RPA@r2SCAN gives trigonal intermetallic MgAu2ZnGa (space group P3m1) (remark: doubtful: it includes the strain energy of another functional's geometry) a formation energy from the elements of -0.33 eV atom⁻¹.

r2SCAN+D3(BJ) gives trigonal AlAsGeSe (space group P3m1) a formation energy from the elements of -0.45 eV atom⁻¹.

MACE-MPA-0 (machine-learned potential) predicts that monoclinic barium strontium zinc telluride (BaSr2ZnTe4) (space group P2/m) has a formation energy from the elements of -1.25 eV atom⁻¹.

GGA-PBEsol gives tetragonal silver zinc gallium telluride (AgZn2GaTe4) (space group I-42m) a formation energy from the elements of -0.31 eV atom⁻¹.

MACE-MPA-0 (machine-learned potential) predicts that ZrV4W (space group F-43m) has a formation energy from the elements of -0.01 eV atom⁻¹.

PBEsol+D3(BJ) predicts that trigonal zinc magnesium oxide (Zn2MgO3) (space group P-3m1) has a formation energy from the elements of -2.03 eV atom⁻¹.

MS2 predicts that monoclinic cadmium zinc selenide (Cd2ZnSe3) (space group Cc) (remark: doubtful: it includes the strain energy of another functional's geometry) has a formation energy from the elements of -0.60 eV atom⁻¹.

HSE gives tetragonal titanium arsenide (Ti2As) (space group P4/nmm) a formation energy from the elements of -0.95 eV atom⁻¹.

MS-B86bl predicts that cubic NbAlPbSrO6 (space group F-43m) has a formation energy from the elements of -2.46 eV atom⁻¹.

DFT-LDA gives hexagonal scandium germanide (Sc2Ge) (space group P63/mmc) a formation energy from the elements of -0.71 eV atom⁻¹.

PET-OMat-S (machine-learned potential) gives CaSnS2 (space group P4/nmm) (started as Pmn21) a formation energy from the elements of -1.28 eV atom⁻¹.

GGA-PBEsol gives Ta2MnFeRu4 (space group I4/mmm) a formation energy from the elements of -0.15 eV atom⁻¹.

GGA-PBEsol gives monoclinic niobium selenide (Nb2Se5) (space group C2/m) a formation energy from the elements of -0.37 eV atom⁻¹.

PET-OMat-S (machine-learned potential) gives orthorhombic cobalt nickel silicide (CoNi3Si8) (space group Cmmm) a formation energy from the elements of -0.40 eV atom⁻¹.

r²SCAN predicts that tetragonal intermetallic Sr3Al (space group P4/mmm) has a formation energy from the elements of -0.06 eV atom⁻¹.

r²SCAN gives Cs2SrZnI2Br4 (space group I4/mmm) a formation energy from the elements of -1.83 eV atom⁻¹.

r²SCAN gives rhombohedral cesium rhodium sulfide (CsRhS2) (space group R-3m) a formation energy from the elements of -0.87 eV atom⁻¹.

r²SCAN predicts that orthorhombic PtNO2F6 (space group Cmmm) (remark: doubtful: it includes the strain energy of another functional's geometry) has a formation energy from the elements of -1.07 eV atom⁻¹.

rSCAN gives hexagonal Nb4B2SnP (space group P-6m2) (remark: doubtful: it includes the strain energy of another functional's geometry) a formation energy from the elements of -0.71 eV atom⁻¹.

r2SCAN+D3(BJ) predicts that Ti2SnSe6 (space group P-3m1) has a formation energy from the elements of -0.99 eV atom⁻¹.

AM05 gives trigonal barium strontium niobium oxide (Ba3SrNb2O9) (space group P-3m1) a formation energy from the elements of -2.88 eV atom⁻¹.

AM05 predicts that tetragonal intermetallic NaIn3 (space group I4/mmm) has a formation energy from the elements of -0.08 eV atom⁻¹.

PET-OMAD-S (machine-learned potential) predicts that tetragonal lithium strontium nitride (Li4SrN2) (space group I41/amd) has a formation energy from the elements of -0.51 eV atom⁻¹.

r2SCAN+rVV10+SOC gives monoclinic InGeI2Br (space group Cm) a formation energy from the elements of -0.66 eV atom⁻¹.

r2SCAN+D3(BJ)-ATM predicts that orthorhombic CsBrF2 (space group Pnnm) has a formation energy from the elements of -1.98 eV atom⁻¹.

r²SCAN gives KGaPH (space group P3m1) a formation energy from the elements of -0.50 eV atom⁻¹.

HSE predicts that monoclinic zirconium tantalum titanium silicide (ZrTa2TiSi2) (space group Cm) (remark: doubtful: it includes the strain energy of another functional's geometry) has a formation energy from the elements of -0.71 eV atom⁻¹.

GGA-PBEsol predicts that tetragonal intermetallic ZrIrGa5 (space group P4/mmm) has a formation energy from the elements of -0.50 eV atom⁻¹.

vdW-DF3-opt1 predicts that BaK2SnS2Se2 (space group C2) (remark: doubtful: it includes the strain energy of another functional's geometry) has a formation energy from the elements of -1.22 eV atom⁻¹.

r²SCAN gives tetragonal MnSrCs2I4Br2 (space group I4/mmm) a formation energy from the elements of -1.81 eV atom⁻¹.

optB88-vdW gives tetragonal ZnK2SiS4 (space group I-4) a formation energy from the elements of -1.19 eV atom⁻¹.

MS-B86bl predicts that CdZn2Se2S (space group Cc) (remark: doubtful: it includes the strain energy of another functional's geometry) has a formation energy from the elements of -0.62 eV atom⁻¹.